Computed values

C on Si's site with added F near the interface of SiO2 on the polar faces of 4H-SiC, 3.2 Å into the 4H-SiC from interface 1, the Si face, (0001), of 4H-SiC against SiO2 | hybrid DFT (HSE06) (remark: one site in one model; its depth differs with its charge) | net spin moment (charge state +1): 0.00 μB